According to DFT (PBEsol), BaCaZn (C2/m, monoclinic) has a wavenumber of the lowest-lying optical phonon at the Brillouin zone centre (negative if imaginary) of 41.40 1/cm.
According to DFT (PBEsol), LaMgRu (P-62m, hexagonal) has a wavenumber of the lowest-lying optical phonon at the Brillouin zone centre (negative if imaginary) of 28.61 1/cm.
At the PET-MAD-S 1.6 (machine-learned potential) level, Al4As4GaP (Imm2, orthorhombic) shows a wavenumber of the lowest-lying optical phonon at the Brillouin zone centre (negative if imaginary) of 75.93 1/cm.
At the MACE-MPA-0 (machine-learned potential) level, Ta8Ru (I4/mmm) shows a wavenumber of the lowest-lying optical phonon at the Brillouin zone centre (negative if imaginary) of 85.76 1/cm.
According to SevenNet-0 (machine-learned potential), Ba2LaO3 (Immm) has a wavenumber of the lowest-lying optical phonon at the Brillouin zone centre (negative if imaginary) of -129.3 1/cm.
At the PET-OMat-S (machine-learned potential) level, AuY3Zn2 (P-3m1, trigonal) shows a wavenumber of the lowest-lying optical phonon at the Brillouin zone centre (negative if imaginary) of 50.39 1/cm.
At the DFT (PBEsol) level, CoFeSi2Sr (I-4m2, tetragonal) shows a wavenumber of the lowest-lying optical phonon at the Brillouin zone centre (negative if imaginary) of 159.0 1/cm.
At the DFT (PBEsol) level, Ir3MgZr2 (P4/mmm, tetragonal) shows a wavenumber of the lowest-lying optical phonon at the Brillouin zone centre (negative if imaginary) of 82.80 1/cm.
At the PET-OMat-S (machine-learned potential) level, PtRuScSn (I-4m2, tetragonal) shows a wavenumber of the lowest-lying optical phonon at the Brillouin zone centre (negative if imaginary) of 111.9 1/cm.
According to DFT (PBEsol), CoFe6 (R-3, rhombohedral) has a wavenumber of the lowest-lying optical phonon at the Brillouin zone centre (negative if imaginary) of 176.8 1/cm.
According to DFT (PBEsol), BiMg8 (I4/mmm, tetragonal) has a wavenumber of the lowest-lying optical phonon at the Brillouin zone centre (negative if imaginary) of 69.29 1/cm.
According to DFT (PBEsol), Ta4W5 (P-3m1, trigonal) has a wavenumber of the lowest-lying optical phonon at the Brillouin zone centre (negative if imaginary) of 105.4 1/cm.